Simulation summary

a-InGaZnO4 (low density, 5.24 g/cc), Ga atom (bonded to 4 O; to 5 O without the defect; 3.25 Å from the defect) at interstitial H (charge -1; as a hydroxyl; nearest metals Ga at 2.5 Å, In at 2.8 Å, Zn at 3.1 Å, Ga at 3.2 Å and Zn at 5.4 Å) by LAK on r2SCAN geometries (remark: such values missed their lab check; a learned potential made the glass; it may ionize in a larger cell; metals trap two of the electrons, and in HSE06 such forms are almost never as stable as charge +1; includes a lasting rearrangement of the glass; the sign means little, as η is near 1) => ⁷¹Ga quadrupole coupling constant (C_Q) 22.0 MHz
Ga2O3 (amorphous), Ga atom (bonded to 5 O at 1.90 to 1.97 Å), quenched structure 1, no defects by HSE06 on r2SCAN geometries (remark: such values missed their lab check; a learned potential made the glass) => ⁷¹Ga quadrupole coupling constant (C_Q) -12.2 MHz
a-Ga-Zn-O (cation ratio Ga:Zn = 1:5), Ga atom (bonded to 4 O at 1.81 to 1.93 Å), quenched structure 2, no defects by r2SCAN (remark: such values missed their lab check; a learned potential made the glass) => ⁷¹Ga quadrupole coupling constant (C_Q) -15.4 MHz, quadrupolar asymmetry parameter ηQ 0.29
In-Ga-Zn oxide (amorphous, 1:1:2 metal atomic ratio), Ga atom (bonded to 4 O; 3.07 Å from the defect) at interstitial H (charge -1; as a hydroxyl; nearest metals Zn at 2.3 Å, In at 2.5 Å, In at 2.8 Å, Zn at 2.8 Å and Ga at 3.1 Å) by HSE06 on r2SCAN geometries (remark: such values missed their lab check; a learned potential made the glass; it may ionize in a larger cell; metals trap two of the electrons, and in HSE06 such forms are almost never as stable as charge +1; includes a lasting rearrangement of the glass; the sign means little, as η is near 1) => ⁷¹Ga quadrupole coupling constant (C_Q) 10.0 MHz
a-In-Ga-O (cation ratio In:Ga = 1:5), Ga atom (bonded to 4 O; 1.72 Å from the defect) at an O vacancy (charge +2; the missing O was bonded to 3 Ga; nearest metals Ga at 1.7 Å, Ga at 2.1 Å, Ga at 2.2 Å, Ga at 2.4 Å and Ga at 3.2 Å) by LAK on r2SCAN geometries (remark: such values missed their lab check; a learned potential made the glass) => ⁷¹Ga quadrupole coupling constant (C_Q) -16.7 MHz
a-Ga-Zn-O (cation ratio Ga:Zn = 2:1), Ga atom (bonded to 4 O; 3.32 Å from the defect) at an O vacancy holding one H (charge +1; as H on metal; the missing O was bonded to 2 Ga and 2 Zn; nearest metals Ga at 1.8 Å, Zn at 2.1 Å, Ga at 2.4 Å, Zn at 2.6 Å and Ga at 3.4 Å) by LAK on r2SCAN geometries (remark: such values missed their lab check; a learned potential made the glass) => ⁷¹Ga quadrupole coupling constant (C_Q) 6.5 MHz
In-Ga-Zn oxide (amorphous, 2:1:1 metal atomic ratio), Ga atom (bonded to 5 O; 3.83 Å from the defect) at an O vacancy holding two H (charge 0; as two H on metals; the missing O was bonded to 1 In, 1 Ga and 2 Zn; nearest metals In at 1.9 Å, Ga at 2.0 Å, Zn at 2.1 Å, Zn at 2.2 Å and Zn at 3.6 Å) by r2SCAN (remark: such values missed their lab check; a learned potential made the glass) => ⁷¹Ga quadrupole coupling constant (C_Q) -14.5 MHz, quadrupolar asymmetry parameter ηQ 0.85
In-Ga-Zn oxide (amorphous, 1:2:1 metal atomic ratio), Ga atom (neighbours O at 1.83, 1.85 and 1.89 Å; H at 1.61 Å; nearest metal Ga at 2.98 Å; 1.61 Å from the defect) at an O vacancy holding one H (charge +1; as H on metal; the missing O was bonded to 1 In, 2 Ga and 1 Zn; nearest metals Ga at 1.8 Å, In at 2.0 Å, Ga at 2.5 Å, Zn at 2.6 Å and Ga at 3.7 Å) by HSE06 on r2SCAN geometries (remark: such values missed their lab check; a learned potential made the glass) => ⁷¹Ga quadrupole coupling constant (C_Q) 16.7 MHz, quadrupolar asymmetry parameter ηQ 0.12